DFT results

compound	symmetry	functional	energy separation between the two highest valence bands [eV]
SrY2O4	Pnma	r²SCAN	0.00
NaLiCd2Cl6	R3	r²SCAN	0.00
In3GaSb4	I-42m	r2SCAN+rVV10	0.00
BaSrZn₂O₂Te₂	P3m1	r²SCAN	0.00
CuGa(SO₄)₂	C2/m	r²SCAN	0.26
CsCu₂BrCl₂	P2₁/m	r2SCAN+rVV10	0.00
Na₄CuAuP₂	C2/m	r²SCAN	0.05
Li₄AlAsO₆	C2	r²SCAN	0.17
Ca₂CeThN₄	P2/m	r²SCAN	0.01
C₄H₇Cl₃O	P2₁/c	r2SCAN+rVV10	0.00
Ca₃GaN₃	Cmce	r²SCAN	0.00
TlScIn2Br6	R-3	r2SCAN+rVV10	0.03
MoTeS	P63mc	r2SCAN+rVV10	0.06
Rb₄B₉S₉	P1̄	r²SCAN	0.00
AgVTeO₅	P2₁/c	r²SCAN	0.00
NaInTeS	Cc	r2SCAN+rVV10	0.33